Crystal, Symmetry, Theory, Remark, Result
Rb2IrTe3O12, C2/m, r²SCAN, -, "electrons per atom (filled shells, Rb 4p) 6.0; band centre from the valence band top (filled shells, Rb 4p) -10.08 eV; electrons per atom (filled shells, Ir 5d) 6.5; band centre from the valence band top (filled shells, Ir 5d) -3.62 eV; electrons per atom (filled shells, Te 5s) 0.7; band centre from the valence band top (filled shells, Te 5s) -11.45 eV"
ZnBeTe2, I-42d, r²SCAN+rVV10, -, mean Bader charge (Zn) 0.58 e; mean Bader charge (Be) 1.55 e; mean Bader charge (Te) -1.07 e
CsRbUCl6, P-31c, HSE, -, sizes of the largest moments within atomic spheres (U) 1.88 μB
Y2CuS, Cmcm, r²SCAN, -, elastic constant (C44) 39.6 GPa; elastic constant (C55) 65.8 GPa; elastic constant (C66) 22.6 GPa
antiperovskite Co3ZnN, -, r²SCAN, -, magnetisation 0.81 T; spin polarisation at Fermi level -35 %
RhPt3Bi4, P2/m, r²SCAN, -, colour CIELAB (L*) 85; colour CIELAB (a*) 1; colour CIELAB (b*) 7; colour CIELAB (C*) 7
Cr2TeSe2, Immm, r²SCAN, -, states at Fermi level with spin-orbit coupling 0.32 per eV per atom
Hf4Ni4Si7, I4/mmm, r²SCAN, -, interband ε2 (3 eV) 15; interband ε2 (5 eV) 14
BaMg11Au, C2/m, r²SCAN, "metallic, and in good metals electrons carry most of the heat", bulk over shear modulus 1.84; longitudinal sound speed 4.58 km/s; transverse sound speed 2.57 km/s; mean sound speed 2.86 km/s; Debye temperature 295 K; minimum lattice thermal conductivity 0.65 W/(m K)
K2NaIrO4, I-4, r²SCAN, -, magnetic moment 0.25 μB/atom
La2MgPt4Sn3, P-4m2, r²SCAN, -, interband ε2 (0.5 eV) 87; interband ε2 (0.75 eV) 49; interband ε2 (1 eV) 23; interband ε2 (1.25 eV) 17; interband ε2 (1.5 eV) 16; interband ε2 (2 eV) 12
CoTe2O5, Pnma, HSE, -, computed least direct gap 3.73 eV; computed band gap with spin-orbit coupling 3.64 eV
CsLiSnCl6, P312, r²SCAN+rVV10, -, electron mass (in the ab plane) 1.8 m_e; electron mass (along c) 1.3 m_e
Ca2Au2Hg3, Cmmm, r²SCAN, -, width of hyperbolic range 0.00 eV; mean interband ε2 from 800 to 2500 nm 39
SrAuIn5, P4/mmm, r²SCAN, -, volume 26.0 Å³/atom
WCrPt6, P4/mmm, r²SCAN + SOC, -, magnetic anisotropy constant -3.15 MJ/m³; magnetic anisotropy energy -2.4 meV per magnetic atom; spin magnetisation 0.42 T
Ac2O2Se, P-3m1, r²SCAN shifted to the HSE06 gap, -, onset of direct absorption at 1 per μm 3.86 eV; computed onset above band gap 0.54 eV; onset of direct absorption at 10 per μm 4.45 eV; direct absorption at 589 nm 0.00 per μm; efficiency of an ideal solar cell 0.5 μm thick by direct absorption 0.7 %
KMg2ReN4, Pmn21, r²SCAN, -, mean Bader charge (K) 0.78 e; mean Bader charge (Mg) 1.71 e; mean Bader charge (Re) 2.31 e; mean Bader charge (N) -1.63 e
Ni5Ir4Ga4, I4/m, r²SCAN, -, "electrons per atom (filled shells, Ni 3d) 8.8; band centre from the Fermi level (filled shells, Ni 3d) -1.94 eV; electrons per atom (filled shells, Ir 5d) 8.0; band centre from the Fermi level (filled shells, Ir 5d) -3.40 eV; electrons per atom (filled shells, Ga 4s) 1.1; band centre from the Fermi level (filled shells, Ga 4s) -7.75 eV"
CaAgAu2Ga, I-4m2, r²SCAN, -, colour CIELAB (L*) 88; colour CIELAB (a*) -2; colour CIELAB (b*) 8; colour CIELAB (C*) 8
LaYPt2, Amm2, r²SCAN, -, volume 23.7 Å³/atom
Nb2P, Pnma, r²SCAN, -, mean Bader basin volume (Nb) 15.0 Å³; mean Bader basin volume (P) 17.6 Å³
TlSrInCl6, P-31c, HSE, -, computed band gap 4.24 eV
Nb6RhPd, I4/mmm, r²SCAN, -, states at the Fermi level per eV per atom of its element (Nb 4d) 1.04; states at the Fermi level per eV per atom of its element (Rh 4d) 0.63; states at the Fermi level per eV per atom of its element (Pd 4d) 0.51